First-principles data

## HoNi2Al5(103) surface [No. 71]
DFT-r2SCAN results
F adsorption energy (r2SCAN): -2.016 eV

## Ti6AlC4(001) surface [No. 63]
DFT-r2SCAN results
F adsorption energy (r2SCAN): -3.417 eV

## ZnTi4N3(10-10) surface [No. 194]
DFT-r2SCAN results
F adsorption energy (r2SCAN): -2.711 eV

## Zr3O [R32], (11-26) surface
DFT-r2SCAN results
F adsorption energy (r2SCAN): -3.289 eV

## HfZr3N2 [Amm2], slab: large
DFT-r2SCAN results
remark: −3.17 eV and −3.51 eV on other faces
F adsorption energy (r2SCAN): -3.594 eV

## NbMnGe(11-21) surface [No. 189]
DFT-r2SCAN results
F adsorption energy (r2SCAN): -1.832 eV

## VFeAs2 [Pmc21], (011) surface
DFT-r2SCAN results
F adsorption energy (r2SCAN): -1.944 eV

## HfCoGa(11-21) surface [No. 189]
DFT-r2SCAN results
F adsorption energy (r2SCAN): -2.282 eV

## LiNb2O5 [No. 63]
DFT-r2SCAN results
remark: −2.48 eV on another face
F adsorption energy (r2SCAN): -2.899 eV

## C40 TaSi2(0001) surface, slab: large
DFT-r2SCAN results
F adsorption energy (r2SCAN): -2.083 eV

## Zr6FeTe2(10-10) surface [No. 189]
DFT-r2SCAN results
F adsorption energy (r2SCAN): -2.983 eV

## TiNb7 [Im-3m], (110) surface, slab: large
DFT-r2SCAN results
F adsorption energy (r2SCAN): -2.409 eV

## Mn4Co3(3-2-12) surface [No. 148]
DFT-r2SCAN results
F adsorption energy (r2SCAN): -1.427 eV

## CoGa3(111) surface [No. 136]
DFT-r2SCAN results
F adsorption energy (r2SCAN): -1.037 eV

## L12 FeNi3(111) surface [No. 221]
DFT-r2SCAN results
F adsorption energy (r2SCAN): -0.791 eV

## TiNb4Mo3(001) surface [No. 47]
DFT-r2SCAN results
F adsorption energy (r2SCAN): -2.667 eV

## Ti3GeN(100) surface [No. 221], slab: large
DFT-r2SCAN results
F adsorption energy (r2SCAN): -2.452 eV

## Ti4In3 [P63/m], (0001) surface
DFT-r2SCAN results
F adsorption energy (r2SCAN): -3.036 eV

## ThFe2Si2(001) surface [No. 139]
DFT-r2SCAN results
F adsorption energy (r2SCAN): -2.578 eV

## HfZr [P-6m2]
DFT-r2SCAN results
remark: −3.08 eV on another face
F adsorption energy (r2SCAN): -2.595 eV

## Nd2Ni12P7 [No. 174]
DFT-r2SCAN results
remark: −1.42 eV on another face
F adsorption energy (r2SCAN): -2.33 eV

## ThCu4Al8(100) surface [No. 139]
DFT-r2SCAN results
F adsorption energy (r2SCAN): -2.249 eV

## Zr5Ga3 [I4/mcm], (411) surface, slab: large
DFT-r2SCAN results
F adsorption energy (r2SCAN): -3.144 eV

## TaW5 [No. 65]
DFT-r2SCAN results
F adsorption energy (r2SCAN): -1.608 eV

## Pt5ZnAl2(041) surface [No. 55], slab: large
DFT-r2SCAN results
F adsorption energy (r2SCAN): -1.015 eV

## TaReSi(210) surface [No. 62]
DFT-r2SCAN results
F adsorption energy (r2SCAN): -1.642 eV

## ZrPtAl(11-21) surface [No. 189]
DFT-r2SCAN results
F adsorption energy (r2SCAN): -2.479 eV

## ZrTiAg [I4mm], (001) surface
DFT-r2SCAN results
F adsorption energy (r2SCAN): -2.654 eV